DFT results

Compound, System, Method, Remark, Result
V_O defect in the interface region of a-Al2O3 on a-InGaZn4O7, "layer: amorphous InGaZn4O7, distance from interface 2: 5.0 Å, bonded atoms: 1 Ga + 3 In + 1 Zn", TASK, one site in one model; a metastable level in HSE06; the glass itself may hold the carrier; not converged with the cell's size; a lower structure may be missing; the same calculation in HSE06 missed its lab check, transition level above valence band of amorphous InGaZn4O7 (+2/+1) 1.55 eV
Zn_Hf near the a-HfO2/a-InGaZn4O7 interface, "site in the amorphous HfO2 film, 1.0 Å off interface 1, CN = 5 (O)", HISS, one site in one model; a metastable level in HSE06; the glass itself may hold the carrier; the same calculation in HSE06 missed its lab check, transition level above valence band of amorphous InGaZn4O7 (0/-1) 2.50 eV